Calculated properties

Os9O10 [P-1] by PBEsol → average DOS within approximately ±0.4 eV of the Fermi level 0.606 states/eV per atom, G_H 71.85 GPa, Hill Young's modulus E_H 195.7 GPa, isotropic Poisson ratio (VRH) 0.362, polycrystalline longitudinal elastic wave velocity v_l 4.800 km/s, transverse elastic wave velocity in the polycrystal 2.232 km/s
TaNbS4 [Pc] by vdW-DF-cx (remark: doubtful: the cells may differ in a second way, such as a distortion that only some of them made, so their differences needn't come from the stated change) → average DOS within approximately ±0.4 eV of the Fermi level 0.676 states/eV per atom